First-principles data

Formula; Symmetry; Case; Theory; Remark; Result; measured
tetragonal Sr2CoPdN (strontium cobalt palladium nitride); P4/mmm, No. 123; potassium atom occupying a strontium lattice site (KSr), 1 in every 12 substituted; DFT (PBEsol); -; average DOS within approximately ±0.4 eV of the Fermi level 0.468 states/eV per atom; -
Ga4BP4Sb; -; thin (11-20)-oriented layer, ≈8-Å-thick layer with the outermost P substituted by N, indices in the ordered crystal's lattice basis; HISS; -; ionization potential (IP) 4.9 eV; -
monoclinic As2O3; P21, No. 4; atomically thin sheet, 1L nanosheet; HSE12; -; calculated smallest direct gap 5.615 eV; bulk As2O3 (monoclinic, P21/c): band gap = 4.0 eV
cubic HfSeTe; F-43m, No. 216; (110) face, t_film = 11.0 Å; DFT-LDA; -; ionization potential (IP) 5.4 eV; -
monoclinic In2GaSe3 (indium gallium selenide); C2/m, No. 12; cadmium atom occupying an indium lattice site (CdIn) (next to 1 In and 3 Se), 1 in every 12 substituted; TM; -; "calculated widest band gap in the vicinity of the Fermi level 1.008 eV; calculated energy of the lowest unoccupied state relative to the highest occupied state 0.000 eV"; -
Ba2RuZnN; P4/mmm; C substituting for N, 1 in 6; r2SCAN meta-GGA; -; average DOS within approximately ±0.4 eV of the Fermi level 0.528 states/eV per atom; -
rhombohedral CrTi2ZrN4 (chromium titanium zirconium nitride); R3m, No. 160; -; HSE06 hybrid DFT; -; net magnetization 0.3 μB per atom; -
monoclinic Hf3TiS4Se4; Cm, No. 8; atomically thin sheet, 2-layer stack; r2SCAN+rVV10; -; cleavage energy Ecl 0.3 J m⁻²; -
tetragonal ZrCo4P2 (zirconium cobalt phosphide); P42/mnm, No. 136; -; r2SCAN meta-GGA; doubtful; "modulus of rigidity (Hill average) 94.75 GPa; Hill Young's modulus EH 240.3 GPa; C11 314.9 GPa; C12 156.8 GPa; C13 109.7 GPa; C33 216.6 GPa"; -
monoclinic HfZr2TiTe8 (hafnium zirconium titanium telluride); P2/m, No. 10; -; optB88-vdW; -; average DOS within approximately ±0.4 eV of the Fermi level 0.395 states/eV per atom; -
triclinic FeAsO4; P-1, No. 2; neutral lithium interstitial (Li_i), 36-atom supercell, referenced to the pure elements; vdW-DF2; doubtful: it includes the strain energy of another functional's geometry; energy of formation -3.6 eV; -
HgZn3Se4; P3m1; (11-20) surface, 10.1 Å film; DFT (PBEsol); -; ionization potential (IP) 5.5 eV; -
Ga4N3P; Pmn21; neutral Ga vacancy (site 3 of 3), 32-atom cell, from the pure elements; r2SCAN meta-GGA; -; energy of formation 5.9 eV; -
orthorhombic TaMoB (tantalum molybdenum boride); Cmcm, No. 63; (001) face, t_film = 7.9 Å; r2SCAN meta-GGA; -; average DOS within approximately ±0.2 eV of the Fermi level 0.639 states/eV per atom; -
cubic intermetallic Mo3Cu; Pm-3n, No. 223; -; GAM; -; bulk elastic modulus 224 GPa; -
hexagonal intermetallic Ti2CuAl3; P63/mmc, No. 194; (10-10) face, t_film = 13.3 Å; r2SCAN+D3(BJ); doubtful: it includes the strain energy of another functional's geometry; surface energy γ 2.2 J m⁻²; -